Simulation summary

We ran LDA on a 2D slab of Ge₂SeTe (+1% biaxial strain in its plane) and found that its hole mass (harmonic mean over directions) is 0.104 m_e, its energy relative to the unstrained cell is 1.918 meV/atom and its mean in-plane stress, positive in tension is 1.423 N/m.
We ran PW91 on monoclinic Ge₃SiO₈ [P2/m, no. 10] (+0.8% biaxial strain in the (010) plane) and found that its hole mass (harmonic mean over directions) is 1.332 m_e.
When monoclinic Hg₂ZnSe₃ [C2, no. 5] is calculated with PBE+D3, the hole mass (harmonic mean over directions) is 1.045 m_e.
When MgGeSn2N4 [C2] (+3% shear strain between [001] and [010]) is calculated with PBE, the hole mass (harmonic mean over directions) is 0.840 m_e, the energy relative to the unstrained cell is 1.402 meV/atom and the shear stress is 0.986 GPa.
As measured, Se (P3121) has a hole mass of 1.4 m_e (trigonal, density-of-states). When trigonal Se [P3₁21, no. 152] is calculated with PBE+D3(BJ), the hole mass (harmonic mean over directions) is 0.234 m_e.
When orthorhombic RbKAl₂Br₈ [Cmmm, no. 65] is calculated with LDA, the hole mass (harmonic mean over directions) is 2.458 m_e.
We ran PW91 on orthorhombic KCu₂NbSe₄ [Ama2, no. 40] (at 1 GPa) (remark: doubtful) and found that its hole mass (harmonic mean over directions) is 1.019 m_e.
When rhombohedral Mg₅Zn₃S₈ [R3m, no. 160] (at 2.5 GPa) is calculated with PBE, the hole mass (harmonic mean over directions) is 0.937 m_e.